First-principles data

Crystal  Symmetry  Method  Result
MnFeZn4  Immm, No. 71  DFT (r2SCAN)  longitudinal speed of sound in a polycrystal 5.023 km/s; transverse speed of sound in a polycrystal 2.849 km/s; elastic Debye temperature 394.9 K
Mg3HgZn4Te8  P3m1, No. 156  WC  calculated band gap 0.74 eV